Computed values

* BeCdSi₂As₄ [I-4]: r2SCAN volume 21.4 Å3/atom
* manganese mononitride (MnN) [F-43m], (111) surface plane: r2SCAN surface energy γ 1.23 J/m2
* PtSnSe [P213]: r2SCAN formation energy per atom -0.63 eV per atom
* V₃GaN [Cmcm], neutral point defect v_N, N-rich growth conditions: PBEsol E_form 3.73 eV
* (111) MgTiGa₂ surface [P4/mmm]: r2SCAN r²SCAN adsorption energy of OH -1.647 eV
* Ti₈Sb [I4/mmm]: r2SCAN shear elastic modulus 46 GPa, E-modulus 122 GPa
* Ba2MgAl7 [C222]: r2SCAN+rVV10 shear elastic modulus 41 GPa, E-modulus 97 GPa
* CeMg2Ni9 [R-3m]: r2SCAN net magnetic moment μ 0.21 μB per atom
* CsTlO [C2/m]: r2SCAN ρ_calc 6.83 g/cm^3, formation energy ΔE_cp relative to the most competing phases -92 meV atom⁻¹, E_coh 2.94 eV per atom
* (10-1) Ba₃La₄O₉ surface [Cc]: r2SCAN surface energy γ 0.84 J/m2
* NH₄ScAs₂O₇ [P2₁/c]: HSE06 theoretical bandgap energy 5.95 eV
* Sr3Ga2O6 [P1]: r2SCAN0 volume 15.9 Å3/atom